DFT results

| Formula | Space group | Functional | Result |
|---|---|---|---|
| La2W3Si4 | P21/c | DFT-r2SCAN | ρλ figure of merit along the worst transport axis 58.9 ×10⁻¹⁶ Ω m² |
| PtTl$_2$ | I4/mcm, tetragonal | DFT-r2SCAN | ρλ figure of merit along the worst transport axis 21.8 ×10⁻¹⁶ Ω m² |
| Ag$_3$O | P-31m, trigonal | DFT-r2SCAN | ρλ figure of merit along the worst transport axis 70.5 ×10⁻¹⁶ Ω m² |
| La2YMgC | P4/mmm | DFT-r2SCAN | ρλ figure of merit along the worst transport axis 23.2 ×10⁻¹⁶ Ω m² |
| YPd2Al | R-3m | DFT-r2SCAN | ρλ figure of merit along the worst transport axis 17.6 ×10⁻¹⁶ Ω m² |
| TiRuRhPt | Pmmm | DFT-r2SCAN | ρλ figure of merit along the worst transport axis 8.11 ×10⁻¹⁶ Ω m² |
| Ba2AuZn3In4 | P-4m2 | DFT-r2SCAN | ρλ figure of merit along the worst transport axis 26.0 ×10⁻¹⁶ Ω m² |
| Ca$_2$NiPt$_4$Ga$_3$ | P-4m2, tetragonal | DFT-r2SCAN | ρλ figure of merit along the worst transport axis 23.8 ×10⁻¹⁶ Ω m²; transport spin polarization P$_t$ 12 % |
| WAl$_2$ | P6$_4$22, hexagonal | DFT-r2SCAN | ρλ figure of merit along the worst transport axis 23.0 ×10⁻¹⁶ Ω m² |
| Sr2Bi | I4/mmm | r2SCAN+rVV10 | ρλ figure of merit along the worst transport axis 457 ×10⁻¹⁶ Ω m² |
| Y$_4$NiRh$_2$ | R-3m, rhombohedral | DFT-r2SCAN | ρλ figure of merit along the worst transport axis 17.8 ×10⁻¹⁶ Ω m² |
| YPt$_4$GaAl$_2$ | R-3m, rhombohedral | DFT-r2SCAN | ρλ figure of merit along the worst transport axis 40.3 ×10⁻¹⁶ Ω m² |
| Ag5Zn2In2 | P-1 | DFT-r2SCAN | ρλ figure of merit along the worst transport axis 14.5 ×10⁻¹⁶ Ω m² |
| Mg$_2$Fe$_3$Ge$_4$ | Fmmm, orthorhombic | DFT-r2SCAN | ρλ figure of merit along the worst transport axis 53.2 ×10⁻¹⁶ Ω m² |
| Y4AsTe3 | Cmmm | r2SCAN+rVV10 | ρλ figure of merit along the worst transport axis 31.5 ×10⁻¹⁶ Ω m² |
| YPt$_2$In$_7$ | I4/mmm, tetragonal | DFT-r2SCAN | ρλ figure of merit along the worst transport axis 24.5 ×10⁻¹⁶ Ω m² |
| Zr$_6$O | P-31c, trigonal | DFT-r2SCAN | ρλ figure of merit along the worst transport axis 52.7 ×10⁻¹⁶ Ω m² |
| Ca2InGa3Al4 | P-4m2 | DFT-r2SCAN | ρλ figure of merit along the worst transport axis 85.0 ×10⁻¹⁶ Ω m² |
| InSbS$_2$ | R-3m, rhombohedral | r2SCAN+rVV10 | ρλ figure of merit along the worst transport axis 422 ×10⁻¹⁶ Ω m² |
| Y$_5$Si$_3$H | P6$_3$/mcm, hexagonal | DFT-r2SCAN | ρλ figure of merit along the worst transport axis 43.4 ×10⁻¹⁶ Ω m² |
| PtAl$_2$ | Pnma, orthorhombic | DFT-r2SCAN | ρλ figure of merit along the worst transport axis 15.5 ×10⁻¹⁶ Ω m² |
| La$_6$CoIn$_2$ | C2/m, monoclinic | DFT-r2SCAN | ρλ figure of merit along the worst transport axis 28.2 ×10⁻¹⁶ Ω m² |
| Ca$_8$Cu$_2$Al | C2/m, monoclinic | DFT-r2SCAN | ρλ figure of merit along the worst transport axis 36.8 ×10⁻¹⁶ Ω m² |
| Ba$_3$Ag$_4$Au$_4$ | Immm, orthorhombic | DFT-r2SCAN | ρλ figure of merit along the worst transport axis 43.6 ×10⁻¹⁶ Ω m² |